InGaZnO4 (space group P2/m), Zn–Zn defect pair (Zn_Ga–Zn_Ga), Ga and Zn ordered in rows, charge -1, spin 1/2, about Cs symmetry, nucleus: Zn with 4 O at 1.96 to 2.00 Å, 2.0 Å from the atom with the most spin by DD-PBE0 on HSE06 geometries -> quadrupole coupling eQVzz/h of ⁶⁷Zn 10.6 MHz, net spin on the atom (in its Voronoi cell) 0.002 electrons
wurtzite ZnO (space group P6_3mc), Zn vacancy defect (Vac_Zn), charge -1, spin 1/2, about Cs symmetry, nucleus: Zn with 4 O at 1.92 to 2.01 Å, 2.01 Å from the atom with the most spin by HSE06 hybrid DFT -> quadrupole coupling eQVzz/h of ⁶⁷Zn 16.8 MHz, field-gradient asymmetry η 0.28, net spin on the atom (in its Voronoi cell) 0.007 electrons, net s spin on the atom (in its PAW sphere) -0.004 electrons, net p spin on the atom (in its PAW sphere) -0.007 electrons, net d spin on the atom (in its PAW sphere) 0.019 electrons
4H-SiC (space group P6_3mc), Zn-on-Si substitution (Zn_Si), 4H polytype, charge -1, spin 1/2, on the hexagonal site of Si, about Cs symmetry, nucleus: Zn with 4 C at 2.00 to 2.17 Å, part of the defect, 2.17 Å from the atom with the most spin by r2SCAN on HSE06 geometries -> quadrupole coupling eQVzz/h of ⁶⁷Zn 44.5 MHz, net spin on the atom (in its Voronoi cell) 0.077 electrons
diamond cubic Si (space group Fd-3m), Zn–Zn defect pair (Zn_Si–Zn_Si), charge +1, spin 1/2, about C2h symmetry, nucleus: Zn with 3 Si at 2.37 to 2.41 Å and 1 Zn at 2.77 Å, part of the defect, 2.37 Å from the atom with the most spin, mean of 2 alike by r2SCAN on HSE06 geometries (remark: probably depends on the cell's size; sensitive to the k-mesh) -> quadrupole coupling eQVzz/h of ⁶⁷Zn 49.3 MHz, net spin on the atom (in its Voronoi cell) 0.049 electrons